crystal	space group	case	theory	remark	result
bare Ru(0001) surface	-	band of the symmetric Ru-C stretch of CH2 bonded to C and three Ru (mixed with the skeletal bend at Ru bonded to C and 9 Ru; one mode per cell) at the reacting site before the step ZnEt* → Zn* + Et* (earlier: ZnEt2 dissociates at its bond to Et), A_cell = 1.0 nm²	rev-vdW-DF2	not checked against measurements	infrared intensity (per cell, field normal to the surface) 0.1 km/mol
trimolybdenum silicide (Mo3Si)	Pm-3n, no. 223	Ar diffusing interstitially	r2SCAN	not checked against measurements; the small cell strains the interstitial, raising its energy	migration barrier for diffusion in three dimensions (without zero-point energy) 0.36 eV; migration barrier for diffusion in three dimensions (with zero-point energy) 0.34 eV
the aqueous cleavage of the Zr-O bond of Zr(OH)3-OZr(OH)3 (a cluster model of ZrO2) by H3PO4	-	6 further explicit waters, etchant at 1 mol/L, a path on which the metal first binds the new group	PBE0-D3(BJ)/SMD//B3LYP-D4	this method missed its lab check; the metal has fewer neighbors than in many solids, so may react far more easily than its film; the metal may hold too few waters; ωB97M-V's barriers on metals are below measured ones; forms with a further bridge, which can be much lower, were left out	Gibbs energy barrier at 25 °C (largest rise from the reactants or any minimum reached first, even off the path) 56.4 kJ/mol; log10 of the Eyring rate per bond in s⁻¹ (25 °C, 1 mol/L of etchant) 2.9
hydroxylated In2O3 (bixbyite) (111), 3.4 bridging OH/nm^2	-	reaction O-InMe2* + OH → O-InMe(OH)* + Me (ligand's substitution by a radical; following O-H* + InMe3 → O-InMe2* + CH4; the grafted In is bonded to one O and one OH of the surface), lateral cell area of 1.78 nm²	rev-vdW-DF2//r²SCAN+rVV10	not checked against measurements; the surface has already gained unpaired spins	adsorption energy before reaction (negative if bound) -1.48 eV
p(2×2)-O/Ir(111) (0.25 ML, fcc hollow)	-	O atom (bonded to H and Si, and to Ir of the surface; donating an H bond to O) of intact adsorbed SiMe3(OH), adsorbed at an areal density of 0.98/nm²	r²SCAN ΔSCF on r²SCAN+rVV10 geometries	not checked against measurements	core-level O 1s binding-energy shift (relative to O bonded to H and Si in gaseous SiMe3(OH), after adding the adsorbate-free surface's work function) -0.29 eV; initial-state part of the O 1s shift (relative to O bonded to H and Si in gaseous SiMe3(OH), after adding the adsorbate-free surface's work function) 2.58 eV; final-state (screening) part of the O 1s shift (relative to O bonded to H and Si in gaseous SiMe3(OH), after adding the adsorbate-free surface's work function) -2.87 eV
β-Si3N4(0001) with 6.0 F per nm² and 6.0 NH per nm²	-	recoil ejection of H from the surface, kick 50° from the outward normal at a random open azimuth to the H atom, which has 1 H-N bond to the surface and lies 0.45 Å below the highest atom, 1.50 nm² cell at 0 K, one trajectory after a recoil of 7.674 eV	r²SCAN molecular dynamics	-	greatest force pulling the H back 5.31 eV/Å; rise of the H at the greatest force 0.38 Å; angle of its flight from the normal (as the H comes clear) 52 degrees; kinetic energy of its lateral motion (as the H comes clear) 0.93 eV; kinetic energy of the slab (as the H comes clear) 0.54 eV; largest displacement in the slab (as the H comes clear) 0.24 Å
HNEt2 adsorbed on bare monoclinic HfO2(-111)	-	coverage 0.76 × 10¹⁴ cm⁻², molecular state	r²SCAN+rVV10	-	net Bader charge on the adsorbate 0.08 e; vacuum level shift on adsorption -0.83 eV
wurtzite InN	P63mc	interstitial O, charge +1, 1 unpaired electron	PBEsol (partly with r²SCAN force constants) + T-matrix	not checked against measurements; the defect's scattering is probably a little low; a charged defect's resonance can depend on the cell's size; leaves out scattering by the defect's spin or reorientation; from a small supercell, whose images affect the defect strongly; the host's gap nearly or wholly closes in this functional; rough, as an atom is too loosely held to be harmonic	lowest resonant phonon-scattering frequency (sharp or broad, from the scattering phase shifts) 2.0 THz
elementary step Pt(CH2CHCH2)2* → Pt(CH2CHCH2)(CH2CHCH)* + H* on the I-precovered (5.7 per nm²) Si-terminated PtSi(011) surface, axes b < a < c	-	lateral cell area: 1.58 nm²	harmonic transition-state theory on r²SCAN+rVV10//rev-vdW-DF2	the same calculation in rev-vdW-DF2 missed its lab check on clean surfaces' barriers; the surface itself rearranges; the layer rearranges into a higher form than its reference, and a lower one may exist; an adsorbed state may be short-lived; only an estimate, as no saddle converged; may be too fast, as any rise to the separated fragments isn't counted	log10 of the forward rate constant in s⁻¹ (200 °C) 3.5; log10 of the forward rate constant in s⁻¹ (300 °C) 5.2; log10 of the forward rate constant in s⁻¹ (400 °C) 6.4
GaAs	F-43m	Mn on Ga's site at the Ga core of the Lomer edge dislocation, Burgers vector 1/2⟨110⟩, line along ⟨110⟩, glide plane (001), core structure: 5/7 ring, one defect per 16.0 Å of line	HSE06 on r²SCAN geometries	the same calculation in r2SCAN missed its lab check in Si; may be much too strong, as the cell's other dislocations add to the shear; the crystal between the cell's cores is strongly sheared	binding energy to the dislocation (positive if they attract, charge 0) 0.60 eV
Sn–O bond cleavage in SnF3-OSn(OH)3 (a cluster model of SnO2) by HF together with H3O⁺ in aqueous solution	-	microsolvated by 3 additional H2O, c(preassociated etchant) = 1 mol/L, entering ligand first adds to the metal center	ωB97M-V/C-PCM//B3LYP-D4	this method missed its lab check; a structure keeps a stray imaginary mode; includes the metal's uptake of water; the metal may hold too few waters; forms with a further bridge, which can be much lower, were left out	Gibbs energy of the product complex relative to the separated reactants (25 °C) -178.5 kJ/mol
homogeneous gas-phase protolytic reaction between GaH(CH3)2 and H2 producing GaH2(CH3) and CH4	-	-	CCSD(T)//ωB97X-D3(BJ)	the same calculation in ωB97M-V missed its lab check on activation energies; its basis overbinds saddles with such heavy atoms, so the barrier is probably too low	activation enthalpy at 298 K (from separated reactants, singlet path) 135.1 kJ/mol
zinc blende AlN with Mg on 12.5% of the cation sites and Zr on 12.5% of the cation sites	-	stress-free, one quasi-random Al36Mg6Zr6N48 cell	r2SCAN	not checked against measurements	energy relative to the wurtzite phase 41.0 meV per formula unit
monoclinic As2Se3	P21/c	interstitial Co	DD-RSH-CAM	a lower state may be missing; a charge may not be stable; this method missed its lab check on levels	zero phonon line (hole capture at charge +1) 1.51 eV; relaxation energy (hole capture at charge +1) 0.18 eV; mean phonon energy (hole capture at charge +1) 24 meV; lower bound on the Huang Rhys factor (hole capture at charge +1) 7.5; classical barrier to nonradiative capture (hole capture at charge +1) 2.45 eV; emission peak if radiative (hole capture at charge +1) 1.33 eV
Bi on Ta's site in amorphous Ta50Si20N30	-	mean over sites	r2SCAN	not checked against measurements; a learned potential made the glass; some hops end in hardly any well; only 2 sites gave a value; sites were chosen for an easy hop of the host's atom	barrier to hop into a neighbouring Ta vacancy 0.34 eV
formation of SiF(OH)(GeH3)(SiH3) and GeH4 from HF and Si(OH)(GeH3)2(SiH3) in aqueous solution	-	in pure water, 1 M undissociated molecules, continuum solvation only	ωB97M-V/SMD//B3LYP-D4	checked against only a few measurements; the continuum hydrates HF too weakly	Gibbs energy of reaction at 25 °C -119.0 kJ/mol; electronic energy of reaction -110.1 kJ/mol
gas-phase ionizing electron–ScCl2(NiPr2) collision yielding Cl + ScCl(NiPr2)⁺ + 2e with the ion in a rearranged structure	-	-	PBE0-D3(BJ)//ωB97X-D3(BJ)	not checked against measurements	thermochemical threshold energy at 0 K 10.89 eV
amorphous In-Zn oxide (In:Zn = 2:1)	-	O atom (bonded to 3 In; 3.84 Å from the defect) at interstitial H (charge -1; as a hydroxyl; nearest metals Zn at 2.4 Å, Zn at 2.5 Å, Zn at 2.5 Å, Zn at 2.6 Å and In at 3.0 Å)	LAK on r²SCAN geometries	such values missed their lab check; a learned potential made the glass; it may ionize in a larger cell; metals trap two of the electrons, and in HSE06 such forms are almost never as stable as charge +1	quadrupole coupling C_Q of ¹⁷O 4.17 MHz
Si0.5Ge0.5(100)-(2×1), with one H on each dimer atom	-	surface Si atom (bonded to 2 Si and Ge, and to Al of the adsorbate; level with the adsorbate-free surface's top heavy atom) beside the adsorbed product of the step Si-H* + AlMe2(OiPr) → Si-AlMe(OiPr)* + CH4, coverage 0.82 per nm²	HSE06 ΔSCF on r²SCAN+rVV10 geometries	its lab check passed, but had no case like this; one random arrangement of the alloy; the product may have lower forms	core-level Si 2p3/2 binding energy (from the vacuum level of the adsorbate-free surface, calibrated to one measured line) 103.77 eV; core-level Si 2p3/2 binding-energy shift (relative to the substrate's own line) -0.23 eV
bare C54-TiSi2(001)	-	C atom (in C6MoO5; bonded to Mo, and to 2 Si and 2 Ti of the surface) of reacted Mo(CO)6 (split into C6MoO5 (on Si and Ti) and O (on Si and Ti)), coverage 0.64 per nm²	r²SCAN ΔSCF on r²SCAN+rVV10 geometries	its lab check passed, but had no case like this; the thin slab distorts; the surface is metastable, as it has a lower form; other products may be lower	core-level C 1s binding energy (from the Fermi level, calibrated to one measured line) 282.76 eV
a-Ga-Zn-O (cation ratio Ga:Zn = 2:1)	-	Ga atom (bonded to 4 O; 3.84 Å from the defect) at interstitial H (charge +1; as a hydroxyl; nearest metals Zn at 2.3 Å, Ga at 2.4 Å, Zn at 2.8 Å, Ga at 3.0 Å and Ga at 3.1 Å)	LAK on r²SCAN geometries	such values missed their lab check; a learned potential made the glass	quadrupole coupling C_Q of ⁷¹Ga -9.1 MHz
ordered GeSe0.25S0.75	P-1, no. 2	Ti_Ge, chemically ordered alloy, 2i position bonded to 3 sulfur atoms at 2.44 Å on average, referenced to the pure elemental phases	HSE06	a hybrid suits this metal reservoir poorly; not checked against measurements	formation energy with Fermi level in mid gap -1.78 eV; most stable charge with Fermi level in mid gap 0.00 e; formation energy with Fermi level at valence band top (charge +1) -2.43 eV; formation energy with Fermi level at valence band top (charge 0) -1.78 eV; formation energy with Fermi level at valence band top (charge -2) 1.18 eV
the reaction SiCl4* → SiCl3* + Cl* on Co/Si-terminated CoSi(100) precovered with 3.4 CO per nm²	-	1.17 nm² cell	RPBE//rev-vdW-DF2	any barrier to entering the layer is left out; DFT didn't follow the whole path	energy of the transition state relative to the gas-phase reactant 0.94 eV
insertion reaction SnCl2 + SiF2 → Sn(SiClF2)Cl in the gas phase	-	-	CCSD(T)//ωB97X-D3(BJ)	-	reaction enthalpy at 298 K -92.3 kJ/mol
RhCl(PF3)2 + SiH(CH3)3 → RhH(PF3)2 + SiCl(CH3)3 ligand-exchange transition state in the gas phase	-	elementary reaction 2 of 2 in the spin-singlet route	ωB97X-D3(BJ)	-	magnitude of the imaginary frequency 103 cm-1; Rh-Si distance (additional bond between the two reactants) 2.69 Å; Rh-Si Mayer bond order (additional bond between the two reactants) 0.36; P-H distance (additional bond between the two reactants) 2.31 Å; P-H Mayer bond order (additional bond between the two reactants) 0.14; total Hirshfeld charge on the first reactant's atoms -0.04 e
dititanium nitride (Ti2N)	P42/mnm, no. 136	Sc_Ti	r2SCAN	not checked against measurements	solution energy (against bulk Sc and bulk Ti) 0.45 eV
sphalerite (zinc sulphide)	-	Rh_Zn	DD-RSH-CAM	less sure for a partly filled d or f shell	transition level above valence band (+1/0) 0.57 eV; transition level below conduction band (+1/0) 3.52 eV; transition level above valence band (0/-1) 2.86 eV; transition level below conduction band (0/-1) 1.24 eV
formation of SiF3 and SiCl3F from SiF4 and SiCl3 via gas-phase abstraction	-	-	r²SCAN-D4//ωB97X-D3(BJ)	-	reaction enthalpy at 298 K 39.6 kJ/mol
m-HfO2(010) clad between Pt(111) electrode layers	-	Hf atom (bonded to 7 O at 2.08 to 2.22 Å; 1.9 Å from the defect's centre; 5.1 Å into the monoclinic HfO2(010) from the electrode's outer plane) at an O vacancy (4.1 Å into the monoclinic HfO2(010) from the electrode's outer plane) in a stack	r²SCAN ΔSCF	atoms' shifts narrowly missed their lab check; one small model of the interface; atoms move off their sites; the defect has rebonded away from its first site; the frozen core made Hf's shifts 21% too large in test molecules	core-level Hf 4f binding-energy shift (relative to the same atom without the defect) 0.38 eV
Ge monovacancy in the vicinity of the Si0.5Ge0.5(001)/SiO2 interface with Si0.5Ge0.5 epitaxially strained to Si	-	in the Si0.5Ge0.5, 9.0 Å away from interface 2, site bonded to 2 germanium and 2 silicon atoms	HSE06	one site in one model; the defect moves or rebonds away from this site; this method missed its lab check	isotropic Si-29 hyperfine coupling of the atom with the most spin (charge state -3) -386.7 MHz
As on Si's site near the interface of SiO2 on Si(001) (model 3)	-	at a depth of 1.6 Å in amorphous SiO2 from interface 2, 4-fold coordinated by O	r2SCAN	one site in one model; not converged with the cell's size; the same calculation in HSE06 missed its lab check	effective correlation energy U (charge 0) 0.46 eV
a-Ga-Zn-O (cation ratio Ga:Zn = 1:5)	-	O atom (bonded to 4 Zn; 3.55 Å from the defect) at an O vacancy (charge +2; the missing O was bonded to 1 Ga and 3 Zn; nearest metals Zn at 2.0 Å, Zn at 2.4 Å, Zn at 2.6 Å, Ga at 2.6 Å and Zn at 3.0 Å)	r2SCAN	such values missed their lab check; a learned potential made the glass	quadrupole coupling C_Q of ¹⁷O -2.46 MHz; field-gradient asymmetry η 0.47